First-principles data

orthorhombic Sr3Ga2N4 (Pnna, No. 52), temp. 600 K
functional: r²SCAN
κL along a: 1.6 W/(m·K)
b-axis lattice thermal conductivity: 2.0 W/(m·K)
lattice thermal conductivity along the c axis: 1.3 W/(m·K)

cubic Cu6TaNbSe8 (F-43m, No. 216)
functional: r²SCAN
per-axis rms displacement of Cu atoms from equilibrium at 0 K: 0.050 Å
per-axis rms displacement of Ta atoms from equilibrium at 0 K: 0.030 Å
per-axis rms displacement of Nb atoms from equilibrium at 0 K: 0.034 Å
per-axis rms displacement of Se atoms from equilibrium at 0 K: 0.042 Å

hexagonal MoSeS (P-6m2, No. 187), p-type transport
functional: HSE06+SOC
thermopower at 600 K for a doping level of 1e+18 cm⁻³: 618 μV/K
thermopower at 600 K for a doping level of 1e+19 cm⁻³: 421 μV/K
thermopower at 600 K for a doping level of 1e+20 cm⁻³: 227 μV/K
thermopower at 600 K for a doping level of 1e+21 cm⁻³: 78 μV/K

hexagonal NiPdSi (P-62m, No. 189)
functional: r²SCAN
temperature coefficient of resistivity at 300 K: 0.37 % per K
resistivity ρ at T = 77 K: 3.0 μΩ·cm
electrical resistivity ρ at 300 K of a 8 nm wire oriented along the most favourable of the three axes: 35 μΩ·cm
current-weighted average electron MFP ⟨ℓ⟩ at 300 K: 12 nm
Drude relaxation time at 300 K: 19 fs
electronic contribution to the thermal conductivity at 300 K (Wiedemann–Franz law): 40 W/(m·K)

monoclinic RbNaTiO3 (C2/c, No. 15), n-type carriers
functional: r2SCAN+SOC
thermopower at 600 K for a doping level of 1e+18 cm⁻³: -713 μV/K
thermopower at 600 K for a doping level of 1e+19 cm⁻³: -514 μV/K
thermopower at 600 K for a doping level of 1e+20 cm⁻³: -318 μV/K
thermopower at 600 K for a doping level of 1e+21 cm⁻³: -136 μV/K

Sc2MgRh4Ga (P4/mmm)
functional: r²SCAN
superconducting Tc (mu* = 0.10): 0.00 K
superconducting Tc (mu* = 0.16): 0.00 K

Zr2TiNi3PdAs4 (Pm)
functional: r2SCAN+SOC
remark: The undoped crystal's own electrons and holes change the coefficient by 10 μV/K or more up to 10²⁰ per cm³ at 300 K, up to 10²¹ at 600 K and up to 10²¹ at 900 K, and the second set's often at heavier doping and lower temperature too. Those values, of which some even have their sign reversed, hang on the overlap, and on giving electrons and holes the same relaxation time. r2SCAN can close a real gap. HSE06 gives these bands no gap
ratio of electrical conductivity to relaxation time along the highest-conductivity axis at 300 K without doping: 25 ×10¹⁸ per Ω m s
ratio of electrical conductivity to relaxation time along the highest-conductivity axis at 600 K without doping: 31 ×10¹⁸ per Ω m s
ratio of electrical conductivity to relaxation time along the highest-conductivity axis at 900 K without doping: 37 ×10¹⁸ per Ω m s
second-highest principal conductivity over scattering time at 300 K without doping: 15 ×10¹⁸ per Ω m s
second-highest principal conductivity over scattering time at 600 K without doping: 19 ×10¹⁸ per Ω m s
second-highest principal conductivity over scattering time at 900 K without doping: 22 ×10¹⁸ per Ω m s

orthorhombic RuSeS (Pmn2_1, No. 31)
functional: r²SCAN
electron Fröhlich parameter αe: 0.198
electron polaron binding energy Ep: 7.7 meV
e⁻ polaron eff. mass: 0.62 m_e
hole Fröhlich parameter αh: 0.226
hole-polaron binding energy Eb: 8.8 meV
m* (hole polaron): 0.92 m_e

triclinic C10H10O6 (P-1, No. 2)
functional: r2SCAN and r2SCAN+rVV10
maximum polar LO phonon wavenumber: 3227 cm-1

monoclinic Bi4Te5Se (C2/m, No. 12), n-type carriers
functional: HSE06+SOC
thermopower at 600 K for a doping level of 1e+18 cm⁻³: -31 μV/K
thermopower at 600 K for a doping level of 1e+19 cm⁻³: -32 μV/K
thermopower at 600 K for a doping level of 1e+20 cm⁻³: -38 μV/K
thermopower at 600 K for a doping level of 1e+21 cm⁻³: -46 μV/K

PrAu2Si2 (I4/mmm)
functional: r²SCAN
square root of the c-axis mean-square displacement (MSD) of Pr at 298 K: 0.079 Å
rms displacement of Pr perpendicular to c at 298 K: 0.079 Å
square root of the c-axis mean-square displacement (MSD) of Au at 298 K: 0.101 Å
rms displacement of Au perpendicular to c at 298 K: 0.096 Å
square root of the c-axis mean-square displacement (MSD) of Si at 298 K: 0.078 Å
rms displacement of Si perpendicular to c at 298 K: 0.086 Å

cubic Mn2RuSi (F-43m, No. 216)
functional: r²SCAN
remark: without LO-TO splitting
top zone-centre optical mode: 315 cm-1

tetragonal Tl2CdSnTe4 (I-42m, No. 121)
functional: r2SCAN+rVV10 and r2SCAN
frequency of the strongest Raman-active phonon: 130 cm-1
percentage share of the strongest Raman line in the spectrum's area: 62
Raman efficiency dS/dΩ of the most intense line: 45000 ×10⁻⁹ per cm per sr
Raman scattering efficiency dS/dΩ summed over all modes: 73000 ×10⁻⁹ per cm per sr
⟨ε∞⟩: 11.68

monoclinic Ba2Sb2O5 (P2_1/c, No. 14)
functional: r²SCAN
per-axis rms displacement of Ba atoms from equilibrium at 0 K: 0.039 Å
per-axis rms displacement of Sb atoms from equilibrium at 0 K: 0.037 Å
per-axis rms displacement of O atoms from equilibrium at 0 K: 0.068 Å

Sr3CaMn2O8 (P4mm)
functional: r2SCAN+U
Mn–O nearest-neighbor distance: 1.88 Å
Ca–O nearest-neighbor distance: 2.39 Å
Sr–O nearest-neighbor distance: 2.39 Å

beta-AgVO3 (Cm, No. 8)
functional: r²SCAN
largest linear electro-optic coefficient: 1.84 pm/V
(n³r)_max: 25.2 pm/V
largest n³r divided by the dielectric constant along the field: 1.53 pm/V